Simulation summary

* amorphous phase of Y2Si2O7, reaction Y-O + HF → Y-F + H-O of one molecule with one Y-O bond, typical-bond average, N = 3: rev-vdW-DF2 on r2SCAN+rVV10 geometries (remark: the same calculation in r2SCAN+rVV10 missed its lab check on reaction energies; a learned potential made the glass; the search is unsure in glasses with a metal; many such bonds gave no path; at some sites the attacked bond doesn't fully break) reaction energy relative to the gas-phase molecule and the pristine glass (negative = exothermic) -0.42 eV
* gaseous WCl6, name: tungsten hexachloride: ωB97M-V without VV10//ωB97X-D3(BJ) (remark: not checked against measurements) average static electronic dipole polarizability 21.4 Å³
* NH2/NH-terminated amorphous Si3N4 (4.3 NH2/nm², 4.3 NH/nm²), bis(tert-butylimido)bis(dimethylamido)molybdenum adsorbed, cell footprint 2.33 nm²: optB88-vdW//r2SCAN+rVV10 (remark: not checked against measurements; one patch of a glass that a learned potential made; the slab has a lower form) E_ads of the molecule (negative = bound) -1.30 eV
* monoclinic P21/c ZrO2 with 12.5% cation-site Y doping and 3.12% of O sites vacant for charge compensation, fully relaxed, single Zr28Y4O62 SQS: HSE06 on r2SCAN+rVV10 geometries (remark: not checked against measurements; a more distorted form of the stress-free polar phase is lower) highest occupied electronic level measured from that of the polar Pca2_1 structure, with energies lined up at the anions -0.05 eV, CBM position referenced to the CBM of the polar Pca21 phase, using anion alignment 0.04 eV
* CsCl-type IrAl(110) with one C adatom per surface cell, slab supercell with a 101 Å² surface area per side: PBEsol+SOC + Boltzmann transport (remark: the same calculation in r2SCAN missed its lab check on pure metals; a wider cell would probably scatter more) surface diffuseness 1 − p (0 = fully specular) 0.272, current-direction-averaged slope of film resistivity versus inverse thickness per surface, thick-film limit 11.82 μΩ cm nm, thickness-normalized surface resistivity contribution, Δρ·t per surface, thick film, [001] current direction 7.24 μΩ cm nm, thickness-normalized surface resistivity contribution, Δρ·t per surface, thick film, [1-10] current direction 16.27 μΩ cm nm, defect cross-section for diffuse scattering 8.1 Å², defect-induced increase in the resistivity-thickness product, scaled to a defect density of 1 nm⁻² 3.50 μΩ cm nm
* zincblende AlN with 4.17% of the cations replaced by Ca and 4.17% of the anions by O, fully relaxed, single Al46Ca2N46O2 SQS: r2SCAN (remark: not checked against measurements) energy difference from the wurtzite phase, E − E_wurtzite 56.3 meV per formula unit
* amorphous organosilicate dielectric (SiCOH) averaging 0.33 methyl groups per silicon atom (simulated as Si30C10O55H30), reaction Si-O + H2 → Si-H + H-O of one molecule with one Si-O bond, attack at the Si of one SiO4 unit, 1.61 Å bond taken as typical, leaving O shared by 2 Si with a bridging angle of 132°: PBE0-D3(BJ) on r2SCAN+rVV10 geometries (remark: the same calculation in r2SCAN+rVV10 missed its lab check on reaction energies; the glass is a bond-switching model) reaction energy relative to the gas-phase molecule and the pristine glass (negative = exothermic) 1.49 eV
* Si(100)-(2×1):Cl with one Cl on each dimer atom, etch step (*Ge)2SiCl2 + Cl2(g) → (*Ge)SiCl3 + *GeCl (Cl2 breaking the Si-Ge back bond; once the site has reacted with 1 Cl2; Ge in place of two of the site's Si neighbours), simulation cell with a 1.18 nm² cross-section parallel to the surface: HSE06-D3(BJ)//r2SCAN+rVV10 (remark: r2SCAN+rVV10 missed its lab check on barriers; a lower path may exist; includes the strain of a crowded layer) reaction barrier with respect to the adsorbed reactant 0.59 eV, transition-state energy vs. reactants at infinite separation 0.41 eV, energy barrier for the back reaction 2.87 eV, overall activation barrier (maximum energy increase from any state to a subsequent one) 0.59 eV
* gas-phase dissociative electron attachment e⁻ + Et2S → CH3CH2S + C2H5⁻, parent molecule: diethyl sulfide: ωB97M-V//ωB97X-D3(BJ) (remark: not checked against measurements) thermochemical threshold at 0 K 3.29 eV
* cubic ZrN, defect pair of a Ta atom occupying a Zr lattice site and a missing Zr atom (Ta_Zr–v_Zr), in the most stable geometry along its diffusion pathway: RPBE (remark: a rival form or path lies close; not checked against measurements) Ω_rel -6.3 Å³
* Pca2₁ Hf0.5Zr0.5O2 with 6.25% V on cation sites and 3.12% N on anion sites, σ = 0, Hf15Zr15V2O62N2 SQS (one configuration), homogeneous P reversal through P4_2/nmc: r2SCAN+rVV10 mean anion displacement relative to the cations 0.530 angstrom, mean effective charge of an anion over its switching displacement -1.95 e
* gaseous GaBrI, name: bromoiodogallium: CCSD(T)//ωB97X-D3(BJ) (remark: not checked against measurements; probably a little low, as the bonds to iodine come out too short) vertical electron affinity (VEA) 2.50 eV, anion vertical detachment energy 3.59 eV